crystal & space group & method & calculated band gap Eg [eV] & measured \\
\hline
orthorhombic GeInPSi & Pmc2_1 & DD-RSH-CAM with spin-orbit coupling & 1.21 & - \\
rhombohedral AlN & R-3c & hybrid DFT (HSE06) & 3.10 & AlN (wurtzite, P63mc): band gap 6.2 eV (298 K) \\
hexagonal AsLiTa2Te2 & P6_3/mmc & hybrid DFT (HSE06) & 0.00 & - \\
orthorhombic ClGaTe & Pnnm & HSE06+D3 & 3.02 & - \\
tetragonal BeTe & P4_2/mnm & DD-r2SCANH with spin-orbit coupling & 2.73 & BeTe (zinc blende, F-43m): band gap 2.8 eV (300 K, indirect, optical reflection) \\
tetragonal GaO2Tl & I-42d & hybrid DFT (HSE06) & 3.46 & - \\
orthorhombic AuGaTe2 & Ibam & hybrid DFT (HSE06) & 1.22 & - \\
orthorhombic K2NiP2 & Cmcm & DD-RSH-CAM & 2.60 & - \\